[PBE0-D3(BJ)//ωB97X-D3(BJ)] loss of neutral AlCl on electron ionization of gaseous AlCl(OSiH₃) to leave a rearranged SiH₃O⁺ cation and 2 free electrons (remark: not checked against measurements): E_th (thermochemical, 0 K) = 9.93 eV
[r²SCAN on HSE06 geometries] α-quartz GeO2 (space group P3121), N on O's site, charge 0, spin 1/2, about C1 symmetry: total spin population on the Ge atoms = 0.00 electrons, total spin population on the N atoms = 0.91 electrons, total spin population on the O atoms = 0.09 electrons
[optB88-vdW//r²SCAN+rVV10] non-crystalline Al₂O₃ with 7.2 surface OH groups per square nanometer, reaction O-H* + SiMe3(NEt2) → O-SiMe3* + HNEt2 (SiMe3(NEt2) = (diethylamino)trimethylsilane), 1.11 nm² cell (remark: r2SCAN+rVV10 missed its lab check on barriers; one patch of a glass that a learned potential made; the slab has a lower form): activation energy from the adsorbed state = 0.90 eV, ΔE_TS (vs. separated reactants) = -0.37 eV
[r²SCAN ΔSCF on r²SCAN+rVV10 geometries] bare Si(100) in the p(2×2) buckled-dimer reconstruction, surface Si atom (bonded to 3 Si, and to Cl of the adsorbate; 0.4 Å below the adsorbate-free surface's top heavy atom) beside intact adsorbed Si2Cl6, coverage 0.85 per nm² (remark: its lab check passed, but had no case like this; at best metastable, as a reacted form is lower): Si 2p3/2 XPS peak position on a binding-energy scale zeroed at the adsorbate-free surface's vacuum level and calibrated with one measured line = 105.25 eV, Si 2p3/2 relative binding energy (substrate line set to zero) = 1.01 eV, initial-state contribution to the Si 2p3/2 core-level shift relative to the substrate peak = 0.91 eV, core-hole screening contribution to the Si 2p3/2 BE shift relative to the substrate signal = 0.10 eV